Computed values

We ran HSE06-D3(BJ)//r²SCAN+rVV10 with a ωB97M-V cluster correction on the etch step (*O)3SiH + HF(g) + H2O(g) → (*O)3SiF + H2(g) + H2O(g) (HF replacing H, with H2O as the proton's relay) on α-cristobalite SiO2(101) with 4.9 single silanols per nm² (1.63 nm² cell) (remark: not checked against measurements) and found that its total adsorption energy of the two co-adsorbed reactants (negative for exothermic adsorption) is -1.25 eV, its reaction energy ΔE_r (free reactants → free products) is -1.40 eV, its adsorbed product complex energy with respect to the isolated reactants is -2.13 eV and its energy required to desorb both gaseous products is 0.73 eV.